Computed values

r²SCAN run on Ni2Mo2AgCu3 (space group P4mm) finished: electronic DOS in a window of about ±0.2 eV centered on the Fermi energy = 0.709 states/eV per atom
GGA-PBEsol run on Li2ZnGeTe4 (space group I-42m) finished: average volume per atom = 28.7 A^3/atom
HSE06 run on Ag4Au5Mn (space group P2/m) (remark: not the ground state) finished: formation energy per atom = -0.12 eV per atom
r²SCAN run on Co2PdPtFe8 (space group C2/m) finished: frequency of the lowest Γ-point optical mode (negative values denote imaginary frequencies) = 31.19 cm⁻¹
r²SCAN run on SrNiGa2 (space group Cmcm) finished: average volume per atom = 20.4 A^3/atom
HSE06 run on rock-salt zinc oxide (space group Fm-3m) finished: unit-cell edge length a = 4.274 Å, D_calc = 6.921 g/cm3, mean nearest-neighbor separation = 2.137 Å, shortest Zn nearest-neighbour distance = 2.137 Å, distance from Zn to its farthest first-shell neighbor = 2.137 Å; vs experiment: a = 4.275 Å (rocksalt, high-pressure phase, zero-pressure cell, X-ray diffraction), density 6.91 g/cm³ (rock salt)
GFN1-xTB (tight binding) run on Pb5STe4 (space group R-3m), +0.75% biaxial strain in the (11-20) plane finished: E(ε) − E(0) = 1.813 meV atom⁻¹, mean in-plane stress σ_∥ (positive = tensile) = 1.334 GPa
HSE12 run on Ti2NiF9 (space group P-3m1) finished: calculated energy band gap = 0.00 eV
r²SCAN run on NiAgGa4 (space group P4/mmm), -1% uniaxial strain along [001] finished: electronic DOS in a window of about ±0.2 eV centered on the Fermi energy = 0.332 states/eV per atom, uniaxial stress (tension positive) = -0.536 GPa
r²SCAN run on MoO2 (molybdenum dioxide) (space group Pa-3), +2.4% shear strain between [001] and [110] finished: mean nearest-neighbor separation = 2.035 Å, shortest Mo nearest-neighbour distance = 2.029 Å, distance from Mo to its farthest first-shell neighbor = 2.065 Å
LAK run on Ni4PtAl3 (space group P4/mmm) finished: electronic DOS in a window of about ±0.2 eV centered on the Fermi energy = 0.432 states/eV per atom
BLYP run on MgCdZnS3 (space group P63mc) finished: harmonic average of the effective mass of holes over crystal directions = 0.647 mₑ
r2SCAN+D3(BJ) run on Sr3In2O4Te2 (space group R-3m), at 4.5 GPa (remark: doubtful: it relaxed to a cell whose proportions differ from the given one's by over 8%) finished: calculated energy band gap = 0.00 eV
HISS run on K3Rb3H4F2 (space group C2) finished: calculated energy band gap = 5.07 eV
HSE06 run on NbRu2Co (space group Pmm2) finished: average volume per atom = 13.4 A^3/atom
GGA-PBEsol run on Bi (bismuth) (space group I4/mmm) finished: calculated energy band gap = 0.00 eV; vs experiment: Bi (phase not stated): band gap 0.8 eV (monolayer, planar honeycomb bonded to SiC(0001), topologically nontrivial gap)
GGA-PBEsol run on Sc4Au3Cu (space group P4/mmm), +1.5% biaxial strain in the (001) plane finished: electronic DOS in a window of about ±0.2 eV centered on the Fermi energy = 0.779 states/eV per atom, mean in-plane stress σ_∥ (positive = tensile) = 2.103 GPa
GGA-PBEsol run on TiNb2TaC4 (space group P2/m), on the lattice of TiW2TaC4 finished: electronic DOS in a window of about ±0.2 eV centered on the Fermi energy = 0.319 states/eV per atom
r²SCAN run on cubic perovskite BaNbO3, at 3 GPa finished: electronic DOS in a window of about ±0.2 eV centered on the Fermi energy = 0.247 states/eV per atom
SevenNet-l3i5+D3(BJ) (machine-learned potential) run on Ga4Te2SeS (space group Pm), +2% uniaxial strain along [010] finished: E(ε) − E(0) = -1.499 meV atom⁻¹, uniaxial stress (tension positive) = 0.888 GPa
PET-OMat-S (machine-learned potential) run on RuNi3 (space group Pm-3m), on the lattice of RuPd3 finished: polycrystalline longitudinal sound velocity = 3.438 km/s, aggregate shear-wave velocity V_S = 2.103 km/s, Debye temperature from elastic constants = 281.1 K
MVS run on TiS2 (titanium disulfide) (space group P63mc) finished: average electron effective mass = 0.86 mₑ; vs experiment: TiS2 (C6, P-3m1): electron mass 1.5 m_e (single crystal, 9e+20 carriers per cm³, 298 K, n-type, Ti-rich)
r²SCAN run on CdHgZn3S5 (space group R3m) finished: formation energy per atom = -0.75 eV per atom
LDA run on Ca2CdTe3 (space group Immm) finished: bulk elastic modulus = 52 GPa
HSE06 run on Ba4Se3 (space group R-3m) finished: average volume per atom = 41.8 A^3/atom
r²SCAN run on HfZrNi2Au (space group Cmmm) finished: unit-cell edge length a = 9.842 Å, unit cell dimension b = 9.860 Å, cell parameter along the c axis = 3.295 Å, D_calc = 12.13 g/cm3, mean nearest-neighbor separation = 2.567 Å, shortest Hf nearest-neighbour distance = 2.587 Å
HSE06+D3(BJ) run on C24H15BiF6O8S8 (space group P-1) finished: calculated lowest direct bandgap = 0.802 eV
GFN1-xTB (tight binding) run on Nb4WSe10 (space group R3m), +3% biaxial strain in the (0001) plane finished: electronic DOS in a window of about ±0.4 eV centered on the Fermi energy = 0.873 states/eV per atom
TPSSh run on H8Ni3P2O12 (space group P21/c) finished: maximum local spin moment = 1.720 μB
r²SCAN run on CaC4O4 (calcium squarate) (space group I41/amd), -1.6% uniaxial strain along [100] finished: average volume per atom = 13.4 A^3/atom
GGA-PBEsol run on Ca2SiTe4 (space group Imma), Imma order with 62% unlike pairs finished: D_calc = 4.988 g/cm3, mean nearest-neighbor separation = 3.046 Å, unit-cell edge length a = 6.633 Å, unit cell dimension b = 12.07 Å, cell parameter along the c axis = 10.29 Å
MS-PBEl run on PrAg7O12 (space group Im-3), +0.75% uniaxial strain along [110] (remark: 4f levels left out) finished: calculated energy band gap = 0.00 eV